Computed values

crystal, space group, system, method, optical transition energy (median) [eV]
hexagonal CuNaF2, "P63/mmc, hexagonal", -, r²SCAN, 8.016
trigonal BiKS2, "P-3m1, trigonal", -, PBEsol, 3.850
cubic Pb6SiO8, "F-43m, cubic", in the unit cell of Sn6SiO8, LAK, 5.822
rhombohedral SnSe2, "R-3m, rhombohedral", -, LDA, 3.889
tetragonal Sn2SrS3, "I4/mmm, tetragonal", in the unit cell of CaSn2S3, HSE06, 2.507
RbCs2OCl, P4/mbm, -, r²SCAN, 9.413
cubic IrLiRb2O6, "Fm-3m, cubic", -, MS0, 1.973
tetragonal GeBiO2I, "I4mm, tetragonal", -, HSE06+BSE, 4.856
RbIO3, Pmn21, -, r²SCAN, 7.928
Li2TiF6, Fm-3m, -, r²SCAN, 9.387
cubic AlNaRb2Cl6, "Fm-3m, cubic", -, revTPSS, 10.21
tetragonal MgKCsSe2, "I-4m2, tetragonal", -, r²SCAN, 5.606
SrMg2Sb2, I4/mmm, on the lattice of SrMg2Bi2, MN15-L, 3.144
2H delafossite CuYO2, -, -, r²SCAN, 6.786
tetragonal Sc2Sr3O5Te, "P4/mmm, tetragonal", -, r2SCAN+rVV10, 6.823
tetragonal Li2RbOCl, "P4/mmm, tetragonal", -, HSE06, 10.73
cubic NaRbO, "F-43m, cubic", -, MVS, 7.021
Mg2AlNbO6, Fm-3m, -, r²SCAN, 7.731
tetragonal Li2NaKSe2, "P4mm, tetragonal", -, LDA, 5.524
tetragonal Na2K2SSe, "P4mm, tetragonal", -, AK13, 8.511